When Na3Ba2EuBiSb2 (Amm2) is calculated with r2SCAN+rVV10, the conduction-band effective mass along a is 0.11 mₑ, the electron mass parallel to the b-axis is 0.71 mₑ and the electron effective mass along c is 1.4 mₑ.

We ran r2SCAN+U on MgFe2PaO6 (magnesium iron protactinium oxide) (R3) and found that its effective mass of conduction electrons within the a–b plane is 5.5 mₑ and its electron effective mass along c is 8.8 mₑ.